formula; space group; system; functional; remark; formation enthalpy [eV atom⁻¹]; experiment
V2Cr3Ru; R-3m, #166; -; MS0; -; 0.16; -
Na6CrS4; P63mc, #186; -; r²SCAN; -; -1.17; -
LiTiRhSn; F-43m, #216; -; r²SCAN; -; -0.72; -
Rh4AuMg3; I4/mmm, #139; -; PET-MAD-S 1.6 (machine-learned potential); -; -0.35; -
La2RhIn4Pb2; I4/mmm, #139; -; HSE; -; -0.66; -
Cd3P2O8; P-1, #2; -; GGA-PBEsol; -; -1.86; -
LaCuNb2O7Br; P4/mmm, #123; -; r²SCAN; -; -2.70; -
HfPt2Se6; C2/m; -; LDA; doubtful: it includes the strain energy of another functional's geometry; -0.65; -
PtAuSb2; P-3m1; -; WC; -; -0.26; -
Ti2Fe2Rh2ZnAl; P-4m2, #115; -; r²SCAN; doubtful; -0.53; -
Ti2W3Sn; Cmmm; -; PET-OMat-S (machine-learned potential); -; 0.20; -
AgCrTe2; Cm, #8; -; rMS-RPBEl; "not the ground state; doubtful: it includes the strain energy of another functional's geometry"; -0.21; -
Ba4HfSn2RuO12; R-3m, #166; -; MACE-MPA-0+D3(BJ) (machine-learned potential); -; -2.61; -
CoCu2In3; P-3m1, #164; -; r²SCAN; -; 0.15; -
Si2H2Cl4; P21/c, #14; -; LAK; doubtful: it includes the strain energy of another functional's geometry; -0.92; -
In5BiSe9; Cm; -; LDA; doubtful: it includes the strain energy of another functional's geometry; -0.50; -
ordered Hf0.75Zr0.25O2; Cc, #9; -; LDA; doubtful: it includes the strain energy of another functional's geometry; -3.98; -
La5TlSe4; I4/m, #87; -; vdW-DF-C09; doubtful: it includes the strain energy of another functional's geometry; -1.71; -
Cr2FeN; P63/mmc, #194; -; GGA-PBEsol; -; -0.23; -
Sr2MgTe3; P-3m1, #164; P-3m1 ordering, 17% unlike pairs; SevenNet-0 (machine-learned potential); -; -1.42; -
Zn3N2; Fmmm; -; LDA; doubtful: it includes the strain energy of another functional's geometry; 0.11; Zn3N2 (cubic D5_3 type, Ia-3): formation enthalpy = -22.2 kJ/mol (298 K)
In3Al2As2Sb3; R3m, #160; -; rMS-RPBEl; -; -0.19; -
Hg5CrNi2O8; P4/mmm, #123; -; GGA-PBEsol; doubtful: it relaxed to a cell whose proportions differ from the given one's by over 8%; -0.40; -
Ba4Mg3Al; P4/mmm, #123; -; PET-OMAD-S (machine-learned potential); -; -0.04; -
Mn2Zr2CGe2; I4/mmm, #139; -; SevenNet-l3i5 (machine-learned potential); -; -0.59; -
ordered ZrS0.8Se1.2; P3m1, #156; -; HSE06+D3(BJ); doubtful: it includes the strain energy of another functional's geometry; -1.65; -
Pb2GeSe4; P21/m; -; MS1; doubtful: it includes the strain energy of another functional's geometry; -0.36; -
Lu2Si2Se7; C2/m; -; r²SCAN; -; -1.01; -
RbZn2I5; C2, #5; -; WC; -; -1.06; -
Ga8N3As4Sb; P3m1, #156; -; r²SCAN; -; -0.12; -
TaCoSi; F-43m, #216; -; LDA; -; -0.74; -
BaCeFe2O6; P4/mmm, #123; -; r²SCAN; doubtful; -2.48; -